DFT results

Crystal & Case & Method & Remark & Result \\
\hline
the gas-phase dissociative electron attachment e⁻ + W(CO)4(PF3) → W(CO)4 + PF3⁻ & - & r2SCAN-D4//ωB97X-D3(BJ) & not checked against measurements & thermochemical threshold at 0 K 2.00 eV \\
amorphous oxide with a metal composition of In:Ga:Zn = 2:1:3 & In atom (bonded to 6 O; 2.56 Å from the defect) at interstitial H (charge +1; as a hydroxyl; nearest metals In at 2.3 Å, Zn at 2.5 Å, In at 2.6 Å, Zn at 3.0 Å and In at 3.1 Å) & r2SCAN meta-GGA & such values missed their lab check, which had only other elements; a learned potential made the glass & quadrupole coupling constant C_Q of ¹¹⁵In -76 MHz; electric field gradient asymmetry parameter 0.78 \\
amorphous oxide with a metal composition of In:Ga:Zn = 1:2:1 & O atom (bonded to 3 Ga; 2.44 Å from the defect) at interstitial H (charge -1; as H on metal; nearest metals Zn at 1.5 Å, Ga at 2.1 Å, In at 3.3 Å, Zn at 3.4 Å and Ga at 3.5 Å) & r2SCAN meta-GGA & not checked against measurements; a learned potential made the glass; usually not the lowest form at this charge; includes a lasting rearrangement of the glass; without the cell's charged background, about 0.2 eV higher per unit of positive charge; with the core hole its sign may differ & initial-state oxygen 1s core-electron binding energy minus its mean value in the film without defects 0.56 eV; initial-state oxygen 1s core-electron binding energy minus that of the same atom without the defect 0.41 eV \\
an interstitial O2 molecule in amorphous In-Ga oxide (In:Ga = 1:2) & charge -1, as a superoxide ion, with O bonded to Ga at 2.27 Å, and O bonded to Ga at 2.08 Å & r2SCAN meta-GGA & a learned potential made the glass & r(O–O) 1.323 Å; ω$_{max}$ of the defect (harmonic, host fixed) 1170 cm^-1; Bader charge averaged over those O atoms -0.41 e \\
amorphous oxide with a metal composition of In:Ga:Zn = 1:1:2 & O atom (of a hydroxyl; neighbours Ga at 1.95 Å (which has 4 O), Zn at 2.01 Å (4 O), In at 2.35 Å (5 O); H at 0.981 Å; 0.98 Å from the defect) at interstitial H (charge +1; as a hydroxyl; nearest metals Ga at 2.5 Å, Zn at 2.6 Å, Zn at 2.6 Å, Ga at 2.7 Å and In at 2.7 Å) & r2SCAN meta-GGA & such values missed their lab check; a learned potential made the glass & ¹⁷O quadrupolar coupling constant C_Q -5.67 MHz; electric field gradient asymmetry parameter 0.36 \\
the gas-phase reaction Co(Me-amd)2 → Co(Me-amd) + Me-amd & Me-amd: N,N'-dimethylacetamidinate & ωB97M-V//PBE0-D3(BJ) & not checked against measurements; a ground state's spin is unsure & ΔH$_r$(T = 298 K) 395.8 kJ mol⁻¹ \\
slab model of the tetragonal Hf$_{0.5}$Zr$_{0.5}$O$_2$ (110) surface (P42/nmc, free-standing, 2 cation layers) & indexed with a = 3.6 Å, b = 3.6 Å, c = 5.2 Å, alternating Hf/Zr layers, coverage of 2 H$_2$O per 26 Å² surface cell on each side & r2SCAN+rVV10 & not checked against measurements & size of the in-plane polar shift between the cation and anion sublattices in the middle of the film 0.044 Å; magnitude of the relative cation–anion displacement along the surface normal in the middle of the slab 0.002 Å \\
indium zinc oxide (amorphous, 1 In per 2 Zn) & O atom (bonded to 3 In and 1 Zn; 3.54 Å from the defect) at an O vacancy (charge 0; the missing O was bonded to 2 In and 3 Zn; nearest metals Zn at 2.0 Å, In at 2.0 Å, Zn at 2.1 Å, In at 2.2 Å and Zn at 2.5 Å) & LAK on r2SCAN geometries & such values missed their lab check; a learned potential made the glass; it may ionize in a larger cell & ¹⁷O quadrupolar coupling constant C_Q 1.61 MHz \\
tetragonal (P42/nmc) ZrO2 with Si on 6.25% of the cation sites and Ce on 6.25% of the cation sites & stress-free, one quasi-random Zr28Si2Ce2O64 cell & r2SCAN+rVV10 & the tetragonal cell is distorted, and is tetragonal only on average; the cell is held, and may deform if free & Born effective charge Z* of Si (average) 3.88 e; Born effective charge Z* of Zr (average) 5.43 e; Born effective charge Z* of Ce (average) 5.44 e; Born effective charge Z* of O (average) -2.67 e \\
indium zinc oxide (amorphous, 1 In per 3 Zn) & Zn atom (bonded to 4 O at 1.92 to 2.04 Å), pristine, quenched model 3 & r2SCAN with semicore states & such values missed their lab check; a learned potential made the glass & C_Q(⁶⁷Zn) 25.7 MHz \\
Zr at the coincidence interface of Cu(111) with Ru(0001) & one solute atom per 0.72 nm², matched at 13:12 surface cells, rotated by 16.1°, Ru strained by -2.7% and -2.7% & RPBE & the same calculation in r2SCAN missed its lab check; an idealized interface, with no sites tried inside the Ru; the conductor would break within itself first & Rice-Wang strengthening energy per solute atom (positive = strengthening, negative = embrittling), solute remaining on the Ru surface 0.38 eV \\
tetragonal (P42/nmc) ZrO2 with Al on 6.25% of the cation sites, Ce on 3.12% of the cation sites and compensating vacancies on 1.56% of the O sites & stress-free, one quasi-random Zr29Al2CeO63 cell & r2SCAN+rVV10 & not checked against measurements; the tetragonal cell is distorted, and is tetragonal only on average & tr(ε$_∞$)/3 5.00 \\
gallium zinc oxide (amorphous, 1 Ga per 5 Zn) & O atom (bonded to 1 Ga and 3 Zn at 1.88 to 2.17 Å), pristine, quenched model 1 & LAK on r2SCAN geometries & such values missed their lab check; a learned potential made the glass; the sign means little, as η is near 1 & ¹⁷O quadrupolar coupling constant C_Q -2.31 MHz \\
Ge-doped ZnO (P63mc, 2.78% of Zn sites substituted, 1.2×10²¹ cm⁻³) & periodically repeated neutral dopants, lattice constants fixed at the undoped r2SCAN values, no SOC & TASK on r2SCAN geometries & not checked against measurements & Fermi level position above the conduction band edge of the undoped host in the rigid-band approximation (RBA) at the same electron count 1.615 eV; rigid-band density of states at the Fermi level of the undoped host at the same electron concentration 3e+21 per eV per cm³ \\
bare Cu(111) & reaction Hf(NMe2)4 → C8H23HfN4* + H* (by C-H scission; Hf(NMe2)4 = tetrakis(dimethylamido)hafnium) at a full inhibitor layer of trichloro(propyl)silane (bound by Si(nPr)Cl3 → SiC3H7Cl2* + Cl*; 2.0 per nm²), less one molecule per cell,, 1.48 nm² cell & rev-vdW-DF2//r2SCAN+rVV10 & not checked against measurements; the inhibitors move aside, over an unknown barrier & E$_{TS}$ relative to the separated reactants -0.47 eV; ΔE‡ (from the adsorbed state) 0.64 eV; ΔE$_r$ for forming the adsorbed products from the non-interacting reactants -0.98 eV \\
bare monoclinic-phase HfO$_2$ (001) substrate & surface O atom (bonded to 4 Hf; 2.8 Å below the adsorbate-free surface's top heavy atom) beside reacted H2O (split into OH (on Hf) and H (on O)), surface coverage 0.95 nm⁻² & r2SCAN ΔSCF on r2SCAN+rVV10 geometries & its lab check passed, but had no case like this; the surface is metastable, as it has a lower form; other products may be lower & O 1s BE (vs. E$_{vac}$ of the adsorbate-free surface, one-point calibration to experiment) 536.28 eV; XPS chemical shift of O 1s from the substrate component 0.24 eV; O 1s initial-state shift vs. the substrate line 0.18 eV; relaxation contribution to the O 1s chemical shift with respect to the substrate peak 0.06 eV \\
cyclo[CCHCHCHCHCH](ads) → cyclo[CCCHCHCHCH](ads) + H(ads) over Al-terminated RuAl (100) & - & RPBE//rev-vdW-DF2 & - & activation energy from the adsorbed reactant 1.43 eV \\
amorphous In-Ga-Zn oxide (In:Ga:Zn = 2:1:1) & Ga atom (neighbours O at 1.87, 1.89, 1.90 and 1.92 Å; nearest metal In at 3.06 Å; 1.97 Å from the defect) at an O vacancy (charge +1; the missing O was bonded to 1 In, 1 Ga and 1 Zn; nearest metals Zn at 1.7 Å, Ga at 2.0 Å, In at 2.2 Å, Ga at 2.8 Å and Zn at 3.5 Å) & LAK on r2SCAN geometries & a learned potential made the glass; it may ionize in a larger cell; this form is never the stable one in HSE06 & s-orbital spin population in the atom's PAW sphere 0.003 electrons; p spin population ρ$_p$ inside the atom's PAW sphere 0.005 electrons; d-projected spin population within the atomic PAW sphere 0.007 electrons \\
amorphous In-Ga-Zn oxide (In:Ga:Zn = 2:1:2) & In atom (bonded to 6 O; 2.80 Å from the defect) at interstitial H (charge -1; as a hydroxyl; nearest metals Zn at 2.4 Å, Ga at 2.5 Å, Ga at 2.6 Å, In at 2.8 Å and Ga at 2.8 Å) & r2SCAN meta-GGA & such values missed their lab check, which had only other elements; a learned potential made the glass; the structure isn't a minimum in HSE06; it may ionize in a larger cell; metals trap two of the electrons, and in HSE06 such forms are almost never as stable as charge +1; includes a lasting rearrangement of the glass & quadrupole coupling constant C_Q of ¹¹⁵In 185 MHz; electric field gradient asymmetry parameter 0.79 \\
near-interface Ga dangling bond backed by three N, SiO$_2$ on the polar faces of GaN & 0.7 Å into the GaN from interface 1, the Ga face, (0001), of GaN against SiO2, total charge 0, reaction: Ga• + H2 → Ga-H + H & r2SCAN meta-GGA & one path at one site in one model; the released atom ends up bonded, not free; not checked against measurements & initial-state energy relative to the isolated neutral dangling bond and gas-phase H$_2$ -0.01 eV; energy of the transition state with respect to the neutral dangling bond plus free H$_2$ 0.80 eV; energy of the final state with respect to the neutral dangling bond plus free H$_2$ 0.58 eV; total-energy change from separated reactants to separated products 1.33 eV \\
amorphous oxide with a metal composition of In:Ga:Zn = 3:1:1 & Ga atom (with a share of the trapped electrons; neighbours O at 1.86, 1.93 and 1.95 Å; nearest metal In at 2.69 Å; 2.95 Å from the defect) at interstitial H (charge -1; as a hydroxyl; nearest metals In at 2.4 Å, In at 2.5 Å, In at 2.9 Å, Ga at 2.9 Å and Ga at 3.3 Å) & r2SCAN meta-GGA & a learned potential made the glass; metals trap two of the electrons, and in HSE06 such forms are almost never as stable as charge +1 & n$_s$(defect) − n$_s$(no defect) within the same atom's sphere 0.05 \\
Ru/Ta(100) (single adatom) & - & r2SCAN+rVV10 & this method missed its lab check on barriers & hopping diffusion barrier E$_{hop}$ along the lowest-barrier direction 1.869 eV; E$_a$ for exchange with a surface atom 2.304 eV \\
molecular H$_2$ at an interstitial site in a-In$_2$O$_3$ & - & HSE06 hybrid DFT & a learned potential made the glass; not checked against measurements & scatter (one standard deviation) among sites beside voids of the barrier for the easiest single jump of H$_2$ to another position in charge state 0 0.37 eV; scatter (one standard deviation) among sites beside voids of the lowest single-step reaction barrier from H$_2$ to one H on a metal atom and an OH group in charge state 0 0.03 eV \\
gas-phase dissociative electron attachment e⁻ + tmeda → (CH3)2NCH2CH2N(CH2)CH3 + H⁻ & parent molecule: tetramethylethylenediamine & r2SCAN-D4//ωB97X-D3(BJ) & not checked against measurements & thermochemical threshold at 0 K 3.00 eV \\
amorphous InGaZnO$_4$ & Zn atom (with a share of the trapped electrons; neighbours O at 1.97, 2.01 and 2.14 Å; nearest metal Ga at 2.49 Å; 1.62 Å from the defect) at an O vacancy holding one H (charge -1; as H on metal; the missing O was bonded to 2 Ga and 1 Zn; nearest metals Ga at 1.6 Å, Zn at 1.6 Å, Ga at 1.9 Å, Zn at 3.6 Å and Ga at 3.8 Å) & r2SCAN meta-GGA & a learned potential made the glass; metals trap two of the electrons, and in HSE06 such forms are almost never as stable as charge +1; includes a lasting rearrangement of the glass & n$_s$(defect) − n$_s$(no defect) within the same atom's sphere 0.06 \\
bare tungsten(110) & reaction SiMe2(nBu)(NMe2) → SiMe2(nBu)* + NMe2* (SiMe2(nBu)(NMe2) = butyl(dimethylamino)dimethylsilane), A = 1.13 nm² per cell & r2SCAN+rVV10 & not checked against measurements & ΔE$_r$ for forming the adsorbed products from the non-interacting reactants -2.18 eV \\
amorphous oxide with a metal composition of In:Ga:Zn = 1:3:2 & Ga atom (bonded to 5 O at 1.83 to 2.18 Å), pristine, quenched model 3 & LAK on r2SCAN geometries & such values missed their lab check; a learned potential made the glass & quadrupole interaction constant C_Q of the ⁷¹Ga nucleus 24.6 MHz \\
Si & N interstitial defect (N$_{\mathrm{i}}$), charge-state-specific ground-state geometry & HSE06 hybrid DFT & - & (0/-1) charge transition level above the VBM at -1.5% hydrostatic volume change 0.934 eV; (0/-1) charge transition level above the VBM at +1.5% hydrostatic volume change 0.827 eV; (0/-1) transition level above the valence band maximum under +2% biaxial (001) in-plane strain, for the lowest-energy orientation 0.799 eV; ε(0/-1) − E$_{VBM}$ for the lowest-energy orientation under [110] uniaxial stress at -1% strain 0.924 eV; ε(0/-1) − E$_{VBM}$ for the lowest-energy orientation under [110] uniaxial stress at +1% strain 0.805 eV \\
Ca single atom on defective free-standing 1H-WS$_2$ monolayer with one missing W atom & - & r2SCAN+rVV10 & not checked against measurements; leaving the opening costs more & energy barrier for passing through the monolayer from its lowest-energy site 1.94 eV \\
Cu substituted at the Ru position in non-crystalline Ru$_{72}$B$_{28}$ & site-averaged & PBEsol on r2SCAN geometries & not checked against measurements; a learned potential made the glass; some hops differ from the host atom's; sites were chosen for an easy hop of the host's atom & vacancy binding energy, E$_b$, with a neighbouring Ru vacancy (positive if attractive) 0.05 eV \\
methylated a-SiO$_2$ (SiOCH model) with 2.8 Si-CH$_3$ and 1.4 OH per nm² & reaction O-H* + MoO2Cl2 → O-MoO2Cl* + HCl at a full inhibitor layer of trimethoxy(propyl)silane (bound by Si(nPr)(OMe)3 + H* → SiC5H13O2* + CH4O; 0.7 per nm²), at a gas pressure of 10 Pa, in a 1.45 nm² simulation cell & transition-state theory on ωB97M-V//r2SCAN+rVV10 & not checked against measurements; one patch of a glass that a learned potential made; the slab may have a lower form; with estimated vibrations & base-10 logarithm of the per-site net rate in s⁻¹ at 250 °C, assuming no competing reactions -7.5; base-10 logarithm of the per-site net rate in s⁻¹ at 400 °C, assuming no competing reactions -5.9; base-10 logarithm of the per-site net rate in s⁻¹ at 550 °C, assuming no competing reactions -4.8 \\
(2×2)-O_hcp/Ru(0001) at θ_O = 0.25 & Si atom (in C2H6ClSi; bonded to 2 C and Cl, and to O of the surface) of reacted SiMe2Cl2 (split into C2H6ClSi (on O and Ru) and Cl (on Ru)), surface coverage 0.99 nm⁻² & PBEsol ΔSCF on r2SCAN+rVV10 geometries & not checked against measurements; other products may be lower & core-level Si 2p3/2 binding-energy shift (relative to Si bonded to 2 C and 2 Cl in gaseous SiMe2Cl2, after adding the adsorbate-free surface's work function) -1.44 eV \\